Calculated properties

crystal & space group & case & theory & remark & result \\
\hline
PdAg$_{5}$(100) surface & Cmmm, orthorhombic & 4.0 Å film & r²SCAN+SOC & doubtful & density of states within about 0.2 eV of the Fermi level 0.310 states/eV per atom \\
Co$_{2}$AuCu$_{3}$Sn$_{6}$(11$\bar{2}$0) surface & P312, trigonal & 10.6 Å film & AM05 & - & density of states within about 0.2 eV of the Fermi level 0.695 states/eV per atom \\
Ta3Te4 & P63/m & (0001) surface, 7.1 Å film & HSE & - & density of states within about 0.2 eV of the Fermi level 0.310 states/eV per atom \\
Zr2MoRh & Fm-3m & (110) surface, 9.2 Å film & GGA-PBEsol & - & density of states within about 0.2 eV of the Fermi level 1.034 states/eV per atom \\
WFePt$_{2}$ & P4/mmm, tetragonal & - & GGA-PBEsol & - & density of states within about 0.2 eV of the Fermi level 0.574 states/eV per atom; mean Fermi velocity 4.676 10⁵ m/s; spin polarisation near the Fermi level -33.18 %; shear modulus (Hill average) 141.0 GPa; Young's modulus (Hill average) 359.6 GPa; elastic constant C11 549.3 GPa \\
CoPtSe4 & P2/m & - & GGA-PBEsol & - & density of states within about 0.2 eV of the Fermi level 0.346 states/eV per atom \\
Y2Pt4InAl & - & (10-10) film, about 8 Å thick & r²SCAN & - & density of states within about 0.2 eV of the Fermi level 0.446 states/eV per atom \\
LaAgCu & C2/m & (001) surface, 11.5 Å film & GGA-PBEsol & - & density of states within about 0.2 eV of the Fermi level 0.692 states/eV per atom \\
TaTe$_{2}$Br$_{2}$ & C2/m, monoclinic & - & OFR2 & - & density of states within about 0.2 eV of the Fermi level 0.386 states/eV per atom \\
Ti$_{4}$Nb$_{3}$(110) surface & I4/mmm, tetragonal & 9.2 Å film & r²SCAN & - & density of states within about 0.2 eV of the Fermi level 1.470 states/eV per atom \\
Ir3PtAl4 & P4/mmm & (110) surface, 10.3 Å film & MS-PBEl & - & density of states within about 0.2 eV of the Fermi level 0.457 states/eV per atom \\
Fe$_{5}$Ge(11$\bar{2}$0) surface & P$\bar{3}$m1, trigonal & 4.0 Å film & HSE & - & density of states within about 0.2 eV of the Fermi level 0.354 states/eV per atom; spin polarisation near the Fermi level -26.90 %; largest spin moment on one atom 3.055 μB \\